DFT results

Formula & Space group & Case & Method & Remark & Principal ²⁷Al hyperfine value (smallest in size) [MHz] & Principal ²⁷Al hyperfine value (middle in size) [MHz] & Principal ²⁷Al hyperfine value (largest in size) [MHz] \\
\hline
alpha-Al2O3 & - & silicon-germanium pair (Si_{Al}–Ge_{Al}), charge -1, spin 1/2, about C3 symmetry, nucleus: Al with 6 O at 1.84 to 2.01 Å, 4.47 Å from the atom with the most spin, mean of 3 alike & DFT-HSE06 & this charge is never the stable one; the isotropic part lacks core polarization & 4.63 & 4.87 & 6.46 \\
wurtzite AlN & P63mc & W on Al's site, charge 0, spin 3/2, about Cs symmetry, nucleus: Al with 4 N at 1.88 to 1.90 Å, 3.2 Å from the atom with the most spin & DFT-HSE06 & the ground state is unsure; the isotropic part lacks core polarization & 6.04 & 6.83 & 7.78 \\